1. α-cristobalite SiO$_{2}$ (101) with silanol number α$_{OH}$ = 4.9 nm⁻² (single silanols), adsorbed product of the step O-AlEt2* + NH3 → O-AlEt(NH2)* + C2H6 (earlier: AlEt3 monomer binds at O-H and loses Et as C2H6), coverage 0.61 per nm²: r2SCAN on r2SCAN+rVV10 geometries (remark: the product may have lower forms) change in vacuum level on adsorption (after minus before) -0.18 eV